| Formula | Space group | System | Theory | Remark | Result |
|---|---|---|---|---|---|
| diamond cubic silicon | Fd-3m | substitutional platinum complexed with substitutional bismuth, charge 0, spin 1/2, about Cs symmetry, nucleus: Bi with 3 Si at 2.62 to 2.63 Å and 1 Pt at 2.65 Å, part of the defect, 2.65 Å from the atom with the most spin | PBEsol on HSE06 geometries | the ground state is unsure; the isotropic part lacks core polarization | ²⁰⁹Bi isotropic hyperfine parameter a 3389 MHz; anisotropic ²⁰⁹Bi hyperfine constant b (A∥ = a + 2b) 99.0 MHz |
| amorphous Ga-Zn oxide (Ga:Zn = 5:1) | - | Zn atom (neighbours O at 1.88, 1.95, 2.00 and 2.07 Å; nearest metal Ga at 2.98 Å; 2.33 Å from the defect) at interstitial H (charge +1; as a hydroxyl; nearest metals Ga at 2.3 Å, Zn at 2.3 Å, Ga at 2.6 Å, Ga at 2.7 Å and Ga at 2.8 Å) | LAK ΔSCF on r2SCAN geometries | not checked against measurements; a learned potential made the glass; includes a lasting rearrangement of the glass; without the cell's charged background, about 0.2 eV higher per unit of positive charge | Zn 2p chemical shift in binding energy, referenced to the average of all Zn sites in the defect-free film -0.05 eV |
| an O vacancy in amorphous In-Hf oxide (In:Hf = 5:1) | - | - | DD-PBE0 | a learned potential made the glass; not checked against measurements; leaves out sites that trap nothing; some of its traps are shallow in r2SCAN, and may ionise in a larger cell | standard deviation of the (+2/0) charge transition level over sites 0.35 eV; standard deviation of the (+2/0) charge transition level over sites, after any downhill hop in each charge state 0.33 eV; standard deviation across sites of the ε(+2/0) level, with the +2 and 0 states at the same site 0.39 eV |
| HfZrO4 (HZO) | Pc | scandium at the hafnium position complexed with nitrogen at the oxygen position, polar orthorhombic phase, Hf and Zr in alternate (001) planes, charge +3, spin 1/2, on the O site with 2 Hf and 1 Zr at a mean 2.11 Å, about C1 symmetry, nucleus: O with 1 N at 1.34 Å, 1 Sc at 2.14 Å, 1 Zr at 2.37 Å and 1 Hf at 2.85 Å, 1.34 Å from the atom with the most spin | r2SCAN on HSE06 geometries | - | e²qQ/h for ¹⁷O -12.0 MHz; atomic spin population (Voronoi partitioning) 0.190 electrons |